Simulation summary

CHCHCHCH adsorbed on the Hf/N-terminated HfN(100) surface
functional: optB88-vdW//rev-vdW-DF2
remark: the same calculation in rev-vdW-DF2 missed its lab check
formation energy (against CH4(g) and H2(g)): 3.86 eV

aqueous-phase Si–N bond breaking by H3PO4 in silicon nitride modeled by the Si(OH)3-NHSi(NH2)3 cluster, 3 further explicit waters, etchant at 1 mol/L, associative path
functional: ωB97M-V/C-PCM//B3LYP-D4
remark: this method missed its lab check
Gibbs energy of the reactant complex relative to the separated reactants (25 °C): -19.3 kJ/mol
Gibbs energy of the first transition state relative to the separated reactants (Si-O forms, 25 °C): 32.0 kJ/mol
Gibbs energy of the intermediate relative to the separated reactants (adduct, 25 °C): -2.8 kJ/mol
Gibbs energy of the product complex relative to the separated reactants (25 °C): -54.1 kJ/mol

the reaction CCHCHCCHC* → CHCHCCHC* + C* on Mo/Si-terminated tetragonal MoSi2(110)
functional: optB88-vdW//rev-vdW-DF2
remark: not checked against measurements
reaction energy (each species adsorbed separately): 0.49 eV

Ru(0001)-(2×2) with 0.25 ML of O in hcp sites, C atom (in a molecule with no bond to the surface; bonded to 3 H and O) of intact adsorbed SiMe3(OMe), coverage 0.99 per nm²
functional: r2SCAN on r2SCAN+rVV10 geometries
Bader charge of C (ground state): 0.43 e
Bader charge of C (with the core hole, counting its charge): -0.62 e
adsorbate's gain of Bader electrons with the core hole (which overstates the charge transfer): 0.30

diamond cubic Si [Fd-3m], Zn on Si's site next to interstitial C, net spin 0 μB at charge 0 and 1 μB at charge -1, in a metastable form at charge 0
functional: DD-r2SCAN
remark: the same atoms are lower as another defect; such values missed their lab check
vertical emission energy if radiative (electron capture at charge 0): 0.57 eV
vertical photoionization energy (electron release from charge -1): 0.70 eV
vertical emission energy if radiative (hole capture at charge -1): 0.45 eV
vertical photoionization energy (hole release from charge 0): 0.57 eV

Hf0.25Zr0.75O2 + 3.12 at.% Ca (cation basis), orthorhombic Pbca, antipolar, with 1.56% of O sites empty to balance the dopant charge, stress-free, one quasi-random Zr24Hf7CaO63 cell
functional: DFT-r2SCAN
remark: not checked against measurements
energy relative to the polar Pca21 phase: -10.3 meV per formula unit

HfZrO4 [Pc], N on O's site next to Sc on Hf's site, polar orthorhombic phase, Hf and Zr in alternate (001) planes, charge +3, spin 1/2, on the O site with 2 Hf and 1 Zr at a mean 2.11 Å, about C1 symmetry, nucleus: O with 2 Hf at 2.12 to 2.21 Å and 2 Zr at 2.14 to 2.30 Å, 2.53 Å from the atom with the most spin
functional: DD-PBE0 on HSE06 geometries
isotropic ¹⁷O hyperfine coupling a: -5.31 MHz
axial ¹⁷O hyperfine coupling b (A∥ = a + 2b): -3.28 MHz
quadrupole coupling eQVzz/h of ¹⁷O: -1.33 MHz
net spin on the atom (in its Voronoi cell): 0.018 electrons

TiO2:In,H (rutile, 1 In_Ti + 1 H_i in 16 f.u.), lowest arrangement found, stress-free, space group P1, the ideal rutile cell's axes a ≤ b, single domain at 0 K and fixed strain
functional: r2SCAN+rVV10 with PBEsol's Born charges and ε∞
remark: this method missed its lab check; the rutile cell can't hold a distortion that may lower it; the cell is polar, so this may be a frozen ferroelectric's response; undoped rutile TiO2 comes out much too soft
lowest principal static permittivity: 140
middle principal static permittivity: 164
highest principal static permittivity: 321

Si2H6 adsorbed on Si-terminated NbSi2(10-12) precovered with 16.9 Nb per nm², 1.53 nm² cell
functional: optB88-vdW//rev-vdW-DF2
remark: the same calculation in rev-vdW-DF2 missed its lab check on clean surfaces; the surface itself rearranges; the layer rearranges into a lower form than its reference; an adsorbed state may be short-lived; it may split as it lands; the layer has a lower arrangement that the search missed; the layer is metastable
adsorption energy (negative if bound): -2.68 eV

rearranged form of amorphous HfO2 with F, then modified (added HF: 0.8 per nm²), recoil ejection of H from the surface, kick along the outward normal to the H atom, which has 1 H-O bond to the surface and lies 2.64 Å below the highest atom, 1.19 nm² cell at 0 K
functional: r2SCAN molecular dynamics
remark: not checked against measurements; a learned potential made the glass; from the kinematics of one elastic head-on hit from behind, so not a sputtering threshold
minimum He ion energy to give the threshold recoil: 12.1 eV
minimum Ne ion energy to give the threshold recoil: 42.8 eV
minimum Ar ion energy to give the threshold recoil: 80.7 eV
minimum Kr ion energy to give the threshold recoil: 165 eV
minimum Xe ion energy to give the threshold recoil: 256 eV
minimum electron energy to give the threshold recoil: 3.55 keV

Pt(111)/w-Al0.67Sc0.33N(0001)/Pt(111) capacitor in short circuit, 8 cation planes thick, ordered alloy with zigzag chains of the rarer cation, fcc Pt strained to fit the film, abrupt single-domain model, polarized from bottom to top, with one added H atom in the layer of cation plane 7 from the bottom, one per 55 Å², neutral cell, planes counted from the interface that the polarization points away from
functional: r2SCAN+rVV10
remark: not checked against measurements
out-of-plane polar cation-anion offset in cation plane 7: 0.58 Å
out-of-plane polar cation-anion offset in cation plane 8: 0.65 Å

Mo(110) with one threefold-site O atom per two top-layer Mo atoms (2×1 periodicity), N atom (bonded to 2 C and Hf, and to Mo of the surface; one of 2 alike) of intact adsorbed Hf(NEtMe)4, coverage 0.55 per nm²
functional: RPBE ΔSCF on r2SCAN+rVV10 geometries
remark: not checked against measurements; at best metastable, as a reacted form is lower
core-level N 1s binding-energy shift (relative to N bonded to 2 C and Hf in gaseous Hf(NEtMe)4, after adding the adsorbate-free surface's work function): -0.08 eV